Computed values

PBEsol run on Ba4Ca3MgGe4 (Pm) finished: mixing energy relative to BaCaGe and BaMgGe in the Pnma structure = 5.257 meV atom⁻¹